First-principles data

At the r²SCAN ΔSCF on r²SCAN+rVV10 geometries level, a Ga atom (in Cl2Ga; bonded to 2 Cl, and to 2 O of the surface) of reacted GaCl3 (split into Cl2Ga (on O) and Cl (on Zn)) on a-InGaZnO4 (6.9 OH/nm²) (surface concentration Γ = 0.86 nm⁻²) (remark: its lab check passed, but had no case like this; one small patch, and a learned potential made the glass; the surface is metastable, as it has a lower form; its calibration, in a metal, may not carry over; other products may be lower) shows a core-level Ga 2p3/2 binding energy (from the vacuum level of the adsorbate-free surface, calibrated to one measured line) of 1123.42 eV.